RhSrSiN (P4/nmm) was studied in r²SCAN, where its energy of formation equals -1.2 eV per atom.

Ba₂NaN (R3m) was studied in r²SCAN, where its density equals 3.53 g/cm³, its energy above competing phases equals 11 meV/atom, its cohesive energy equals 2.92 eV/atom and its states at Fermi level equals 0.51 per eV per atom.

Within r2SCAN, of the electrons alone, at long wavelengths, Al₂SrSiO₃N₂ (P2₁2₁2₁) is found to have a refractive index of 1.811 and a birefringence of 0.029.

Within r²SCAN, Au₅Cu₂ (C2/c) is found to have a shear modulus of 22 GPa and a Young's modulus of 64 GPa.